First-principles data

Within PBEsol+D3(BJ), In3Au2Sb2P3 (Cm, monoclinic) is found to have an average DOS within approximately ±0.4 eV of the Fermi level of 0.478 states/eV per atom.
Ba3SrTaNbO9 (P3m1, trigonal) was studied in HSE06@PBE, where its calculated bandgap energy equals 5.09 eV.